Computed values

- gas-phase reaction Fe(mmp)2 → Fe(mmp) + mmp, mmp: 1-methoxy-2-methyl-2-propoxo: PBE0-D3(BJ) shortest Fe-O distance to the leaving ligand in the reactant 1.854 Å, longest Fe-O distance to the leaving ligand in the reactant 2.197 Å, total Wiberg-Mayer bond order to the leaving ligand 0.65, Bader charge on the leaving ligand in the reactant -0.69 e, electronic dissociation energy to unrelaxed fragments 456 kJ/mol